DFT results

Within the study of doping limits (r2SCAN+rVV10, against HSE06's band edges), ordered Sn$_{0.5}$Ge$_{0.5}$Te [Pm, No. 6] is found to have an E$_{CBM}$ − E$_{pin}$ for n-type doping of 0.57 eV, a p-type doping limit relative to the valence band maximum of -0.74 eV and a doping limit (lesser of n-type and p-type) of -0.74 eV. CsPrZnTe$_{3}$ [Cmcm, No. 63] was studied in the study of doping limits (r2SCAN, against HSE06's band edges), where its E$_{CBM}$ − E$_{pin}$ for n-type doping equals 0.29 eV and its p-type doping limit relative to the valence band maximum equals -0.31 eV. Within the study of doping limits (r2SCAN, against HSE06's band edges), CuAlTeSe [Cc, No. 9] is found to have an E$_{CBM}$ − E$_{pin}$ for n-type doping of 1.211 eV and a p-type doping limit relative to the valence band maximum of -0.12 eV. Within the study of doping limits (r2SCAN, against HSE06's band edges), YIn$_{3}$Se$_{6}$ [R3, No. 146] is found to have an E$_{CBM}$ − E$_{pin}$ for n-type doping of -0.72 eV and a p-type doping limit relative to the valence band maximum of 0.56 eV. MgAg2SiTe4 [I-42m] was studied in the study of doping limits (r2SCAN+rVV10, against HSE06's band edges), where its E$_{CBM}$ − E$_{pin}$ for n-type doping equals 0.87 eV and its p-type doping limit relative to the valence band maximum equals 0.10 eV. Within the study of doping limits (r2SCAN+rVV10, against HSE06's band edges), Ge$_{2}$Sb$_{2}$Se$_{5}$ [P$\bar{3}$m1, No. 164] is found to have an E$_{CBM}$ − E$_{pin}$ for n-type doping of 0.53 eV, a p-type doping limit relative to the valence band maximum of 0.04 eV and a doping limit (lesser of n-type and p-type) of 0.04 eV. Within the study of doping limits (r2SCAN+rVV10, against HSE06's band edges), CdAl$_{4}$As$_{4}$S [R3m, No. 160] is found to have an E$_{CBM}$ − E$_{pin}$ for n-type doping of 0.578 eV and a p-type doping limit relative to the valence band maximum of 0.47 eV. Within the study of doping limits (r2SCAN, against HSE06's band edges), Ca$_{3}$Ti$_{2}$O$_{7}$ [Cmc2$_{1}$, No. 36] is found to have an E$_{CBM}$ − E$_{pin}$ for n-type doping of -0.84 eV and a p-type doping limit relative to the valence band maximum of 1.49 eV.